{"formula": "Si(111) surface with each topmost Si atom bonded to one H atom", "case": "etch step (*Si)3Si• + Br2(g) → (*Si)3SiBr + Br(g) (the dangling bond taking Br from Br2), 1.15 nm² cell", "xc": "HSE06-D3(BJ)//r²SCAN+rVV10", "remark": "this method missed its lab check on barriers; a lower path may exist; its electronic state is in doubt; no saddle was found; semilocal DFT tends to lower or remove radicals' barriers", "overall energy barrier (largest increase from any state to a subsequent one, including desorption) [eV]": 0.44}
{"formula": "C out-diffusion at the Ir(111) surface", "case": "1.7 C atoms/nm², from its most stable site 2.15 to 4.3 Å deep to that up to 2.15 Å deep", "xc": "BEEF-vdW on rescaled rev-vdW-DF2 geometries", "effective barrier for the overall process, ZPE not included [eV]": 2.21}
{"formula": "α-cristobalite SiO2(101) terminated by 4.9 non-geminal single silanol groups per nm²", "case": "reaction Ge-O-H* + Hf(NMe2)4 → Ge-O-Hf(NMe2)3* + HNMe2 (next cycle's ligand exchange; following O-H* + GeCl4 → O-GeCl3* + HCl and then O-GeCl3* + H2O → O-GeCl2(OH)* + HCl and then O-GeCl2(OH)* + H2O → O-GeCl(OH)2* + HCl and then O-GeCl(OH)2* + H2O → O-Ge(OH)3* + HCl; the grafted Ge is bonded to one O of the surface), 1.63 nm² cell", "xc": "RPBE//r²SCAN+rVV10", "remark": "r2SCAN+rVV10 missed its lab check on barriers; a barrierless path may exist; a lower path may exist; includes a rearrangement after desorption", "overall energy barrier including desorption (largest rise from any state to a later one) [eV]": 0.59}
{"formula": "N out-diffusion at the Mo(110) surface", "case": "the most weakly bound atom of an adsorbed layer of 10.7 N atoms/nm² (6 per cell), with the others left on the surface, from its most stable site up to 2.15 Å deep to that on the surface", "xc": "RPBE on rescaled rev-vdW-DF2 geometries", "remark": "not checked against measurements; the saddle leads to a state with another adatom moved", "effective barrier for the overall process, ZPE not included [eV]": 1.64}
{"formula": "F-terminated m-HfO2(-111) (18.3 F nm⁻²)", "case": "ligand transfer F* + AlCl(CH3)2 → Cl* + AlF(CH3)2, which hands Cl to a top Hf atom (originally bonded to 5 F and 3 O; already with 1 Cl in place of as many F), 1.31 nm² cell", "xc": "ωB97M-V//r²SCAN+rVV10", "remark": "r2SCAN+rVV10 missed its lab check on barriers; a lower path may exist; the ligand ends on another atom; the starting surface has a lower form; the surface is metastable, as it has a lower form", "overall barrier including desorption (largest rise from any state to a later one) [eV]": 1.57}
{"formula": "outward diffusion of N at the Ru(0001) surface", "case": "the most weakly bound atom of an adsorbed layer of 10.5 N atoms/nm² (6 per cell), with the others left on the surface, from its most stable site up to 2.15 Å deep to that on the surface", "xc": "rev-vdW-DF2", "remark": "not checked against measurements", "effective barrier for the overall process, ZPE not included [eV]": 1.39, "zero-point vibrational energy (ZPVE) correction to the barrier height [eV]": -0.03, "frequency prefactor evaluated at 300 °C [s⁻¹]": 9.1e+12}